{"compound": "CuAlTiS₄", "space_group": "Imma, No. 74", "method": "r²SCAN", "B0 [GPa]": 97}
{"compound": "PdAu₄Zn₃", "space_group": "I4/mmm, No. 139", "method": "r²SCAN", "B0 [GPa]": 145}